Calculations on ScAl$_3$C$_3$ [P6$_3$/mmc] with r²SCAN yield a shear modulus of 150 GPa and a Young's modulus of elasticity of 352 GPa.

In experiments on AlPO4 (phase not stated), the optical gap is 8.1 eV. With HSE, we obtain for AlPO$_4$ [P6] a calculated E$_{gap}$ of 7.53 eV.

Calculations on CsBe2Al2SbTe4 [P-421m] with HSE06+D3 yield a calculated E$_{gap}$ of 2.01 eV.

With r2SCAN+rVV10, we obtain for La$_{12}$PdBi$_6$Se$_5$ [C2/m] a shear modulus of 31 GPa and a Young's modulus of elasticity of 78 GPa.